Computed values

| Formula | Case | Functional | Remark | Electric quadrupole coupling constant C_Q of the O-17 nucleus [MHz] |
|---|---|---|---|---|
| amorphous InGaZnO4 of low density (5.53 g/cm³) | O atom (bonded to 2 In and 1 Zn; 1.51 Å from the defect) at interstitial H (charge +1; as a hydroxyl; nearest metals Ga at 2.3 Å, Ga at 2.3 Å, Zn at 2.5 Å, In at 2.9 Å and In at 3.0 Å) | LAK on r2SCAN geometries | such values missed their lab check; a learned potential made the glass; includes a lasting rearrangement of the glass | 2.83 |